DFT results

| compound | method | bond dissociation enthalpy at 298 K [kJ/mol] |
|---|---|---|
| gas-phase reaction SiCl2(NMe2)2 → SiCl(NMe2)2 + Cl | CCSD(T)//PBE0-D3(BJ) | 475.7 |